DFT results

Formula	Symmetry	Functional	ρ [g/cm³]
CsK₂CoO₂	I4/mmm	r2SCAN meta-GGA	3.72